{"formula": "triclinic ordered Sc3Ru4In0.8Ga0.2", "sg": "P1", "xc": "r²SCAN", "bulk modulus B0 [GPa]": 158}